LDA run on Ge1 S2 Sn1 in Pm finished: conduction-band effective mass = 0.21 m_e
GGA-PBE run on 10H-ZnS in P63mc, (10-10) biaxial strain, ε = +3% finished: conduction-band effective mass = 0.16 m_e; vs experiment: unstrained ZnS (phase not stated): electron mass 0.28 m_e (at Γ)
PBEsol+U run on Hf1 O4 Zr1 in P-4m2 finished: conduction-band effective mass = 0.78 m_e
GGA-PBE run on SnGe4Te5 in Cm, +2.4% biaxial strain in the (001) plane, other dimensions held finished: conduction-band effective mass = 0.25 m_e
PBE+D3(BJ) run on Br1 I3 S4 Sb4 in Pm, ε = +1% along [001], all other strain components zero finished: conduction-band effective mass = 0.35 m_e
GGA-PBE run on Ge1 Si1 in P21/m, (001) in-plane biaxial strain of +2%, no out-of-plane cell relaxation finished: conduction-band effective mass = 0.14 m_e
r²SCAN run on Ge1 Si3 in P3m1 finished: conduction-band effective mass = 0.28 m_e
GGA-PBE run on Ba3In2O6 in I4/mmm, -1.6% biaxial strain in the (100) plane finished: conduction-band effective mass = 0.31 m_e
WC run on Al1 O6 Sc1 Y2 in P-6m2 finished: conduction-band effective mass = 0.89 m_e
SCAN run on Ge1 Se4 Sn1, two-dimensional (2D) nanosheet, under an in-plane biaxial strain of +2.4% (remark: doubtful) finished: conduction-band effective mass = 0.33 m_e
LDA run on Ca1 O2 Sr1 in R-3m, -2.4% [0001] uniaxial strain (remark: doubtful: the differences between the cells may be largely numerical noise or rounding) finished: conduction-band effective mass = 0.52 m_e
r²SCAN+rVV10 run on Cs2Pb2Cl3I3 in P-4m2 finished: conduction-band effective mass = 0.41 m_e
GGA-PBEsol run on Bi1 Li2 Nb1 O6 in R-3 finished: conduction-band effective mass = 0.70 m_e
revPBE run on Mg2SSe in P-4m2 finished: conduction-band effective mass = 0.23 m_e
GGA-PBEsol run on Al1 N2 Sc1 in P3m1, at a pressure of 5 GPa (remark: doubtful) finished: conduction-band effective mass = 0.77 m_e
r²SCAN+D3(BJ)-ATM+SOC run on Al2 Ga1 In1 N4 in P-6m2 finished: conduction-band effective mass = 0.19 m_e
PBE+D3(BJ) run on Ag2 Br1 I1 in C2/m finished: conduction-band effective mass = 0.18 m_e
GGA-PBEsol run on Sr2ZrPbO6 in P4mm finished: conduction-band effective mass = 0.24 m_e
GGA-PBEsol run on Cd1 Se2 Zn1 in Cm finished: conduction-band effective mass = 0.07 m_e
GGA-PBEsol run on Ba2 O6 Ta1 Y1 in P4/mmm, +2% [110] uniaxial strain (remark: doubtful) finished: conduction-band effective mass = 0.63 m_e
rev-vdW-DF2 run on Al1 B1 N2 in Pmma finished: conduction-band effective mass = 0.50 m_e
GGA-PBEsol run on Hf1 O6 Sr2 Ti1 in I4/m, (001) in-plane biaxial strain of +3.6%, no out-of-plane cell relaxation finished: conduction-band effective mass = 0.74 m_e
r²SCAN+D3(BJ) run on Al1 Bi1 Se3 in R3c finished: conduction-band effective mass = 0.80 m_e
GGA-PBE run on Ge5 Si9 in R3m, ε = +1.5% along [0001], all other strain components zero finished: conduction-band effective mass = 0.27 m_e
PBEsol+U run on Hg3 O14 Pb3 Sb2 W1 in P321 (remark: doubtful) finished: conduction-band effective mass = 0.92 m_e
WC run on Al2 As1 P1 in R3m finished: conduction-band effective mass = 0.33 m_e
r²SCAN run on O9 Pb3 Ti2 Zr1 in P4/mmm finished: conduction-band effective mass = 0.78 m_e
GGA-PBEsol run on monoclinic GaAlO3 in C2/m, (001) biaxial strain, ε = -1% finished: conduction-band effective mass = 0.31 m_e
GGA-PBEsol run on Mg1 Na2 O4 Si1 in C2221, keeping the Na2CdSiO4 lattice finished: conduction-band effective mass = 0.44 m_e
LAK run on InGaPAs in P-4m2 finished: conduction-band effective mass = 0.07 m_e
GGA-PBE run on Ga1 In1 N3 Y1 in C2/m, keeping the YInAlN3 lattice finished: conduction-band effective mass = 0.13 m_e
GGA-PBE run on NaLiS2 in P3m1, +1.5% biaxial strain in the (0001) plane, other dimensions held finished: conduction-band effective mass = 0.51 m_e